DFT results

Within DFT (PBEsol), ThAl in Cmcm, #63 is found to have a S-wave velocity of the polycrystalline material of 2.021 km s⁻¹ and a θD from elastic constants of 227.4 K.

Within DFT (PBE), spinel magnesium gallate in Fd-3m, #227 is found to have a S-wave velocity of the polycrystalline material of 3.883 km s⁻¹ and a θD from elastic constants of 584.5 K.

WPt in Pmma, #51 was studied in DFT (PBE), where its S-wave velocity of the polycrystalline material equals 2.708 km s⁻¹ and its θD from elastic constants equals 360.2 K.

ordered CdSe0.5Te0.5 in R3m, #160 was studied in DFT (PBEsol), where its S-wave velocity of the polycrystalline material equals 1.603 km s⁻¹ and its θD from elastic constants equals 171.2 K.

CsRbZrF6 in P-3m1, #164 (P-3m1 atomic arrangement with 100% mixed pairs) was studied in PET-MAD-S 1.6 (machine-learned potential), where its S-wave velocity of the polycrystalline material equals 1.778 km s⁻¹ and its θD from elastic constants equals 223.6 K.

GaSc2AlN4 in P2/m, #10 was studied in DFT (PBE), where its S-wave velocity of the polycrystalline material equals 4.951 km s⁻¹ and its θD from elastic constants equals 752.4 K.

Within DFT (PBEsol), In3Ga2AlP6 in P3m1, #156 is found to have a S-wave velocity of the polycrystalline material of 3.000 km s⁻¹ and a θD from elastic constants of 351.2 K.

YGaAl2O6 in R32, #155 (R3 atomic arrangement with 75% mixed pairs) was studied in MACE-MPA-0 (machine-learned potential), where its S-wave velocity of the polycrystalline material equals 4.045 km s⁻¹ and its θD from elastic constants equals 616.3 K.

Within DFT (PBE), Sc4InN5 in C2/m is found to have a S-wave velocity of the polycrystalline material of 5.038 km s⁻¹ and a θD from elastic constants of 729.1 K.

Within DFT (PBE), LaSc2AlN4 in P2/m is found to have a S-wave velocity of the polycrystalline material of 4.190 km s⁻¹ and a θD from elastic constants of 591.5 K.

Within DFT (PBEsol), KMnSb in P4/nmm, #129 is found to have a S-wave velocity of the polycrystalline material of 1.944 km s⁻¹ and a θD from elastic constants of 212.3 K.

NbMo2 in Fmmm, #69 was studied in DFT (PBE), where its S-wave velocity of the polycrystalline material equals 3.183 km s⁻¹ and its θD from elastic constants equals 417.0 K.